{"formula": "Sr2GeO4 (010)", "sg": "Fddd", "case": "10.4 Å thick", "xc": "MACE-MPA-0 (machine-learned potential)", "surface energy [J/m2]": 0.96}
{"formula": "TiNiSi4", "sg": "C2/m", "case": "neutral Ti vacancy, 36-atom cell, from the pure elements", "xc": "DFT (LDA)", "remark": "doubtful: it includes the strain energy of another functional's geometry", "formation energy [eV]": 3.02}
{"formula": "A15 Nb3Al", "case": "cobalt-for-niobium substitution (Co_Nb), on 1 of 24 sublattice sites", "xc": "HISS", "density of states within about 0.4 eV of the Fermi level [states/eV per atom]": 0.756}
{"formula": "Zr4CN2", "sg": "Imma", "xc": "DFT-r2SCAN", "volume [Å³/atom]": 14.2}
{"formula": "BaPd4Ge4 (001)", "sg": "I4/m", "case": "7.2 Å thick", "xc": "SCAN+rVV10", "density of states within about 0.2 eV of the Fermi level [states/eV per atom]": 0.496}
{"formula": "L12 TaRh3", "xc": "DFT-HSE06", "density of states within about 0.4 eV of the Fermi level [states/eV per atom]": 0.372}
{"formula": "CdZn4S2Te3 (11-20)", "sg": "R3m", "case": "8.3 Å thick", "xc": "DFT-HSE06", "mean distance to the nearest neighbour [Å]": 2.445, "distance between the film's outermost nuclei [Å]": 7.044, "shortest distance between two atoms [Å]": 2.270}
{"formula": "Li2ZnSi (0001)", "sg": "P6_3/mmc", "case": "8.1 Å thick", "xc": "DFT-PBEsol", "remark": "doubtful", "work function [eV]": 2.31}
{"formula": "CaCuO2", "sg": "Cmmm", "case": "neutral missing copper atom (v_Cu) (4-fold site), 32-atom supercell, elemental reference states", "xc": "DFT-HSE06", "remark": "doubtful: it includes the strain energy of another functional's geometry", "formation energy [eV]": -0.33}
{"formula": "TaRuAu (110)", "sg": "I4mm", "case": "11.7 Å thick", "xc": "DFT-r2SCAN", "work function [eV]": 4.79}
{"formula": "ZnAl2O4 spinel", "case": "cadmium-for-aluminum substitution (Cd_Al), on 1 of 16 sublattice sites", "xc": "DFT-PBEsol", "net spin moment of the cell [μB]": 1, "largest spin moment on one atom [μB]": 0.120}
{"formula": "ZrAu2Ga", "sg": "Fm-3m", "xc": "PBEsol+SOC", "lowest optical phonon at the zone centre (negative if imaginary) [cm⁻¹]": 84.97}
{"formula": "HfZr2Ga2", "sg": "P4/mbm", "xc": "DFT-r2SCAN", "bulk modulus [GPa]": 122}
{"formula": "TiV5Sb2", "sg": "P-4m2", "case": "neutral titanium-on-vanadium antisite (Ti_V) (site 1 of 2), 32-atom supercell, elemental reference states", "xc": "DFT-r2SCAN", "formation energy [eV]": -0.06}
{"formula": "TlCl3", "sg": "C2/m", "xc": "HSE06+D3", "density [g/cm³]": 4.437, "mean distance to the nearest neighbour [Å]": 2.598, "lattice constant a [Å]": 6.620, "lattice constant b [Å]": 11.47, "lattice constant c [Å]": 6.493, "β of the conventional cell [°]": 109.3, "measured": "density = 4.7 g/cm³ (monoclinic)"}
{"formula": "MnRh2Al", "sg": "Fm-3m", "case": "(110) surface, 4.2 Å film", "xc": "HISS", "net magnetic moment [μB/atom]": 1.31}
{"formula": "CdP2", "sg": "Pna2_1", "case": "nickel-for-phosphorus substitution (Ni_P) (site 2 of 2), on 1 of 16 sublattice sites", "xc": "DFT (LDA)", "calculated gap between filled and empty levels [eV]": 0.000}
{"formula": "ScCu2Si (001)", "sg": "Cmcm", "case": "9.5 Å thick", "xc": "BEEF-vdW", "remark": "doubtful: it includes the strain energy of another functional's geometry", "surface energy [J/m2]": 1.62}
{"formula": "Sr2NiO3Cl", "case": "(100)-oriented slab, film thickness ~8 Å", "xc": "DFT-PBEsol", "net magnetic moment [μB/atom]": 0.15}
{"formula": "GaAl2As3 (11-20)", "sg": "P3m1", "case": "6.0 Å thick", "xc": "DFT-r2SCAN", "ionization energy [eV]": 5.53}
{"formula": "SrV2O6 (010)", "sg": "C2/m", "case": "3.6 Å thick", "xc": "DFT-PBEsol", "surface energy [J/m2]": 0.48}
{"formula": "Ru5Co3", "sg": "P3m1", "xc": "DFT-PBEsol", "lattice constant a [Å]": 2.641, "lattice constant c [Å]": 16.32}
{"formula": "Sc2NO (001)", "sg": "C2/c", "case": "4.4 Å thick", "xc": "DFT-r2SCAN", "work function [eV]": 2.37}
{"formula": "MnSn4Te5", "sg": "I4", "case": "(110) surface, 20.7 Å film", "xc": "DFT-HSE06", "remark": "not the ground state", "ionization energy [eV]": 4.43}